Within r2SCAN+rVV10 shifted to the HSE06 gap, Cs2UNp2S6 (C2/m) is found to have a n(0) of 2.41, an ion-clamped dielectric constant of 5.78, a RI at 589 nm of 2.36, an optical birefringence (λ → ∞) of 0.575, a birefringence Δn at 589 nm of 0.744 and a direct absorption edge (α = 1 μm⁻¹) of 1.78 eV.
Within r2SCAN, PtAsTe (P2_13) is found to have a theoretical band gap of 0.00 eV.